DFT results

- amorphous SiO2 with 4.1 OH per nm², band of the rock of CH3 bonded to O (6 modes per cell) at the reacting site after the step O-H* + Si(nPr)(OMe)3 → O-Si(OMe)3* + C3H8, 1.5 nm² cell: GGA-PBEsol (remark: such values missed their lab check in r2SCAN+rVV10; one small patch, and a learned potential made the glass; the product may have lower forms) harmonic wavenumber (intensity-weighted mean) 1161 cm-1